- MgZnPb₂As₄ (I4̄), -1.2% uniaxial strain along [100]: r²SCAN unit-cell edge length c 12.29 angstrom, density 5.994 g/cm^3, average nearest-neighbor distance 2.550 angstrom, minimum first-shell coordination distance d_min of Mg 2.605 angstrom, maximum distance from Mg to its first-shell neighbors 2.606 angstrom, average lateral strain 0.445 %
- Ni₂GeO₄ (Fd3̄m), at 8 GPa: HSE12s calculated electronic band gap 4.74 eV
- In₅NAs₄ (Imm2): r²SCAN+rVV10 volume per atom 25.0 Å3/atom
- La2AsTe (R3m): r²SCAN+SOC DOS within ~0.2 eV of E_F 0.653 states/eV per atom, Fermi-surface average of v_F 3.111 10⁵ m/s
- L12 Fe₃Ga: PBEsol magnetic moment per atom 1.71 μ_B/atom
- RbCsAg₂Au₂P₂ (C2): r²SCAN (remark: doubtful) effective mass of electrons 0.24 m0
- MoVTe₄ (P6̄m2), -3% uniaxial strain along [1-100]: r²SCAN+rVV10 magnetic moment per atom 0.17 μ_B/atom
- BaCd2PtSi (I4mm): PET-OMAD-S (machine-learned potential) volume per atom 22.9 Å3/atom
- Cs₂MgH₄ (I4/mmm), +2.4% biaxial strain in the (100) plane: PBEsol (remark: without LO-TO splitting) highest-frequency Γ mode without LO–TO splitting 998 cm⁻¹
- Ge5Si3 (Pm), +3.6% biaxial strain in the (001) plane, other dimensions held: GFN1-xTB (tight binding) strain energy per atom 29.27 meV atom⁻¹, average in-plane normal stress (+ tensile, − compressive) 4.913 GPa
- Ti₂NbC₂Si (P6̄m2): LDA DOS within ~0.4 eV of E_F 0.369 states/eV per atom
- Cu₃TaS₃Se (R3m): r²SCAN harmonic mean of the directional hole effective masses 0.753 m0
- InBiO₂ (C2/m): r²SCAN volume per atom 16.8 Å3/atom
- GdCuMnGe₂ (I4̄m2), -3.6% biaxial strain in the (100) plane: LDA magnetic moment per atom 1.95 μ_B/atom
- Cd₆PtAg (Amm2): r²SCAN lowest zone-centre optic mode frequency (negative when imaginary) 26.77 cm⁻¹
- Cs₂SrSnTe₄ (I4̄2m): HSE12s calculated smallest direct gap 2.235 eV